{"compound": "Au4In", "space_group": "C2/m", "system": "neutral krypton interstitial, In-rich limit, 30-atom supercell", "method": "GGA-PBEsol", "formation energy E_f [eV]": 6.33}
{"compound": "CuNbRh2", "space_group": "P4/mmm", "system": "neutral boron interstitial, 32-atom supercell, referenced to the pure elements", "method": "r2SCAN meta-GGA", "formation energy E_f [eV]": 1.12}
{"compound": "C5NTi3V3", "space_group": "P4/mmm", "system": "neutral carbon vacancy defect (site 1 of 3), 48-atom supercell, referenced to the pure elements", "method": "r2SCAN meta-GGA", "remark": "doubtful", "formation energy E_f [eV]": 0.36}
{"compound": "BiCl6CsMn", "space_group": "P312", "system": "neutral chlorine self-interstitial, 27-atom supercell, referenced to the pure elements", "method": "r2SCAN meta-GGA", "formation energy E_f [eV]": -0.16}
{"compound": "Au3Ag2In", "space_group": "P-6m2", "system": "neutral In vacancy, 24-atom cell, from the pure elements", "method": "r2SCAN meta-GGA", "remark": "doubtful", "formation energy E_f [eV]": -0.16}
{"compound": "CaAg6Al6", "space_group": "C2/m", "system": "neutral Ag vacancy (site 2 of 3), 26-atom cell, from the pure elements", "method": "HSE06 hybrid DFT", "remark": "doubtful: it includes the strain energy of another functional's geometry", "formation energy E_f [eV]": 0.92}
{"compound": "C4MoWZr2", "space_group": "P2/m", "system": "neutral zirconium vacancy defect (site 1 of 2), 32-atom supercell, referenced to the pure elements", "method": "r2SCAN meta-GGA", "formation energy E_f [eV]": 5.18}
{"compound": "Sb5Sc8Sn", "space_group": "I-4", "system": "neutral nitrogen interstitial, 28-atom supercell, referenced to the pure elements", "method": "HSE06 hybrid DFT", "remark": "doubtful: it includes the strain energy of another functional's geometry", "formation energy E_f [eV]": -0.57}
{"compound": "Hf2TaGe6", "space_group": "C222", "system": "neutral Ge vacancy (next to 5 Ge, 4 Hf and 1 Ta), 36-atom cell, from the pure elements", "method": "r2SCAN meta-GGA", "formation energy E_f [eV]": 1.99}
{"compound": "NPtSbSr2", "space_group": "P4/mmm", "system": "neutral antimony vacancy defect, 30-atom supercell, referenced to the pure elements", "method": "BEEF-vdW", "formation energy E_f [eV]": 1.32}
{"compound": "ordered In0.8Ga0.2As", "space_group": "I-4m2", "system": "neutral antisite gallium on the indium sublattice (site 1 of 2), 30-atom supercell, referenced to the pure elements", "method": "BEEF-vdW", "remark": "doubtful: it includes the strain energy of another functional's geometry", "formation energy E_f [eV]": -0.43}
{"compound": "Ti2Ru3Ga", "space_group": "P-3m1", "system": "neutral Ti-on-Ga antisite, 36-atom cell, from the pure elements", "method": "r2SCAN meta-GGA", "formation energy E_f [eV]": -0.63}
{"compound": "CaIrMg4", "space_group": "Pmma", "system": "neutral antisite calcium on the iridium sublattice, 24-atom supercell, referenced to the pure elements", "method": "r²SCAN+rVV10", "remark": "doubtful: it includes the strain energy of another functional's geometry", "formation energy E_f [eV]": 3.22}
{"compound": "Co5RhTi2", "space_group": "I4/mmm", "system": "neutral rhodium vacancy defect, 32-atom supercell, referenced to the pure elements", "method": "r2SCAN meta-GGA", "remark": "doubtful: the cells may be in different spin or electronic states, so their differences needn't come from the stated change", "formation energy E_f [eV]": -1.03}
{"compound": "Sr3GaO", "space_group": "Pm-3m", "system": "neutral Sr-on-Ga antisite, 40-atom cell, from the pure elements", "method": "r2SCAN meta-GGA", "remark": "doubtful", "formation energy E_f [eV]": 2.88}
{"compound": "CsFeF3", "space_group": "Pm-3m", "system": "neutral Cs vacancy, 35-atom cell, from the pure elements", "method": "r²SCAN+rVV10", "remark": "doubtful: it includes the strain energy of another functional's geometry", "formation energy E_f [eV]": 2.77}
{"compound": "AuCu3", "space_group": "P63/mmc", "system": "neutral copper vacancy defect, Au-rich limit, 24-atom supercell", "method": "PBEsol+D3(BJ)", "remark": "doubtful: it includes the strain energy of another functional's geometry", "formation energy E_f [eV]": 1.40}
{"compound": "Cu7In", "space_group": "Fm-3m", "system": "neutral indium vacancy defect, In-rich limit, 32-atom supercell", "method": "r2SCAN meta-GGA", "remark": "doubtful", "formation energy E_f [eV]": 1.05}
{"compound": "AgGa6La", "space_group": "P4/mmm", "system": "neutral lanthanum vacancy defect, 32-atom supercell, referenced to the pure elements", "method": "PET-MAD-S 1.6 (machine-learned potential)", "formation energy E_f [eV]": 3.52}
{"compound": "Zr4RuPd", "space_group": "P4/mmm", "system": "neutral Zr vacancy (13-fold site), 24-atom cell, from the pure elements", "method": "rVV10", "remark": "doubtful: it includes the strain energy of another functional's geometry", "formation energy E_f [eV]": 3.56}
{"compound": "Hf6TiC5N2", "space_group": "Cm", "system": "neutral Hf vacancy (site 6 of 6), 42-atom cell, from the pure elements", "method": "PET-MAD-S 1.6 (machine-learned potential)", "formation energy E_f [eV]": 6.05}
{"compound": "Ga7InSe6Te2", "space_group": "P1", "system": "neutral antisite selenium on the tellurium sublattice (next to 1 Ga and 2 In), 32-atom supercell, referenced to the pure elements", "method": "HSE06+D3(BJ)", "remark": "doubtful: it includes the strain energy of another functional's geometry", "formation energy E_f [eV]": -0.54}
{"compound": "tetragonal I6Rb2Te", "system": "neutral tellurium vacancy defect, 36-atom supercell, referenced to the pure elements", "method": "GGA-PBEsol", "remark": "doubtful: the cell, or its vacuum, may be too small for this result", "formation energy E_f [eV]": 2.49}
{"compound": "AgS4YZr", "space_group": "Imma", "system": "neutral yttrium vacancy defect, 28-atom supercell, referenced to the pure elements", "method": "DFT-LDA", "remark": "doubtful: it includes the strain energy of another functional's geometry", "formation energy E_f [eV]": 8.95}
{"compound": "Ga9Hf2Sc", "space_group": "P4/mmm", "system": "neutral scandium self-interstitial, 48-atom supercell, referenced to the pure elements", "method": "HSE06 hybrid DFT", "remark": "doubtful: it includes the strain energy of another functional's geometry", "formation energy E_f [eV]": 1.47}
{"compound": "Ca6InO8", "space_group": "Fm-3m", "system": "neutral boron interstitial, 30-atom supercell, referenced to the pure elements", "method": "BEEF-vdW", "remark": "doubtful: it includes the strain energy of another functional's geometry", "formation energy E_f [eV]": -4.55}
{"compound": "CuS8Sc5", "space_group": "F-43m", "system": "neutral scandium vacancy defect (6-fold site), 28-atom supercell, referenced to the pure elements", "method": "r²SCAN+D3(BJ)", "formation energy E_f [eV]": 8.62}
{"compound": "Ca5P3H", "space_group": "P63/mcm", "system": "neutral Ar interstitial, 36-atom cell, from the pure elements", "method": "r²SCAN+rVV10", "formation energy E_f [eV]": 3.70}
{"compound": "CdPb2SeTe2", "space_group": "P-3m1", "system": "neutral antisite cadmium on the lead sublattice, 24-atom supercell, referenced to the pure elements", "method": "HSE06 hybrid DFT", "formation energy E_f [eV]": 0.22}
{"compound": "Al11Co", "space_group": "P-3m1", "system": "neutral antisite aluminum on the cobalt sublattice, Co-rich limit, 48-atom supercell", "method": "HSE06 hybrid DFT", "remark": "doubtful: it includes the strain energy of another functional's geometry", "formation energy E_f [eV]": 0.80}
{"compound": "CrF6Tl", "space_group": "R-3", "system": "neutral antisite chromium on the thallium sublattice, 32-atom supercell, referenced to the pure elements", "method": "DFT-LDA", "remark": "doubtful: it includes the strain energy of another functional's geometry", "formation energy E_f [eV]": -2.48}
{"compound": "BaLi2Sb2Sr", "space_group": "P-3m1", "system": "neutral antisite strontium on the lithium sublattice, 24-atom supercell, referenced to the pure elements", "method": "GGA-PBEsol", "formation energy E_f [eV]": 1.16}